Simulation summary

Compound, Symmetry, Case, Theory, Remark, Result, measured
Ti2NbAl2, Amm2, -, PBEsol, without LO-TO splitting, highest Γ-point phonon frequency 298 cm-1, -
MgS, P63mc, at 10 GPa, PBEsol, -, frequency of the lowest Γ-point optical mode (negative values denote imaginary frequencies) 14.89 cm-1; mean electronic dielectric constant ε_∞ 4.213; orientationally averaged refractive index in the long-wavelength limit 2.053; optical birefringence (extraordinary minus ordinary) 0.004, "MgS (Fm-3m) at ambient pressure: refractive index = 2.271 (at 589 nm, 298 K); MgS (rock-salt, Fm-3m) at ambient pressure: electronic permittivity = 5.11"
RuRh2Ga3, P4/mmm, -, MS-PBEl, -, mean atomic volume 14 Å3/atom, -
Rh2CuAl3, "P3m1, No. 156", -, PBEsol, -, room-temperature resistivity 22 μΩ·cm, -
HfSi5Mo2Ru4, I4/mmm, -, HSE06, -, density of states N(E) averaged over approximately E_F ± 0.4 eV 0.393 states/eV per atom, -
In2CoNiSb2, "R3m, No. 160", +1% biaxial strain in the (10-10) plane, PBEsol, -, calculated E_gap 0.0 eV, -
TiAgSn, "F-43m, No. 216", -, PBEsol, not the ground state, volumetric mass density 7.369 g/cc; average nearest-neighbor distance 2.718 Å; cell parameter a 6.277 Å; Ti-site bond length averaged over the 4 nearest neighbours 2.718 Å, -
Ag2SnSe2Te, Cmc21, -, r2SCAN, doubtful: the gap is so narrow that the bands may be inverted, hole effective mass (harmonic mean over directions) 0.369 m_0, -
Ga3AlN3As, "Pm, No. 6", +2.4% biaxial strain in the (001) plane, PBEsol, -, mean atomic volume 14 Å3/atom, -
Ga5P4Sb, "I-4m2, No. 119", -, GFN1-xTB (tight binding), -, bulk modulus B 66 GPa, -
K2ZnGeCl6, "R3, No. 146", +3% biaxial strain in the (10-10) plane, PBEsol, -, energy relative to the unstrained structure 1.352 meV/atom; average of the two in-plane principal stresses (tension taken as positive) 0.239 GPa, -
ZrGeO4, "Cmmm, No. 65", "+3% biaxial strain in the (001) plane, other dimensions held", PBEsol, -, frequency of the lowest Γ-point optical mode (negative values denote imaginary frequencies) 148.1 cm-1, -
Heusler NbCo2Al, -, -0.8% biaxial strain in the (001) plane, PBEsol+DMFT, -, calculated E_gap 0.0 eV, -
Sc2N, "P6_3mc, No. 186", "+3.6% biaxial strain in the (11-20) plane, other dimensions held", PET-MAD-S 1.6 (machine-learned potential), -, energy relative to the unstrained structure 27.73 meV/atom; average of the two in-plane principal stresses (tension taken as positive) 7.281 GPa, -
Ba2MgInAl6, "C222, No. 21", -, HSE06, -, mean atomic volume 25 Å3/atom, -
NbMo2C, "Cmcm, No. 63", -, PBEsol, -, calculated E_gap 0.0 eV, -
Li2O, "P4_2/mnm, No. 136", -1.5% uniaxial strain along [100], vdW-DF-C09, -, calculated minimum direct band gap 3.357 eV, -
Zn6ZrO8, "Fm-3m, No. 225", -, vdW-DF2, without LO-TO splitting, highest Γ-point phonon frequency 598 cm-1, -
Ti2TaCN2, Imm2, -, PET-OMAD-S (machine-learned potential), -, mean atomic volume 10 Å3/atom, -
Sc2HfO, Cmmm, -, PBEsol, -, frequency of the lowest Γ-point optical mode (negative values denote imaginary frequencies) 143.8 cm-1; electron-phonon coupling strength λ 0.531; electron mean free path λ (300 K) 2.847 nm, -
RbMgN3O6, "R3, No. 146", -, LDA, doubtful, hole effective mass (harmonic mean over directions) 3.487 m_0, -
CuAu-I GaAlAs2, -, -0.75% biaxial strain in the (100) plane, DD-r²SCANH, -, calculated minimum direct band gap 1.971 eV, -
Cu2CdGeS2Te2, Fmm2, -, evGW0@r²SCAN, -, calculated minimum direct band gap 0.509 eV, -
W3TaN4, "Pm, No. 6", -, r2SCAN, -, mean atomic volume 12 Å3/atom, -
AgTlSe2, R-3m, +2.4% biaxial strain in the (11-20) plane, HSE06, "doubtful: the cells may differ in a second way, such as a distortion that only some of them made, so their differences needn't come from the stated change", calculated E_gap 0.0 eV, unstrained AgTlSe2 (phase not stated): band gap = 0.7 eV
InGaPSb, "Pm, No. 6", -, r2SCAN, -, mean atomic volume 27 Å3/atom, -
Sr3GeO5, "P-43m, No. 215", -, PBEsol, -, mean atomic volume 16 Å3/atom, -
Ti2MoGa, P4/mmm, -, r2SCAN, without LO-TO splitting, highest Γ-point phonon frequency 294 cm-1, -
Ti2NbGe6, "C222, No. 21", -, r2SCAN, -, heat of formation -0.4 eV atom⁻¹, -
VZnGa2, P4/mmm, -, r²SCAN+SOC, -, density of states N(E) averaged over approximately E_F ± 0.2 eV 0.514 states/eV per atom; largest local spin magnetic moment μ_spin 1.240 μ_B; maximum absolute local orbital moment 0.027 μ_B, -
CsCl2, "I4/mmm, No. 139", -0.5% uniaxial strain along [100], PBEsol, -, frequency of the lowest Γ-point optical mode (negative values denote imaginary frequencies) 20.16 cm-1; mean electronic dielectric constant ε_∞ 3.224; orientationally averaged refractive index in the long-wavelength limit 1.795, -
ZrIrAgIn, "F-43m, No. 216", on the lattice of ZrIrCuIn, r2SCAN, without LO-TO splitting, highest Γ-point phonon frequency 202 cm-1, -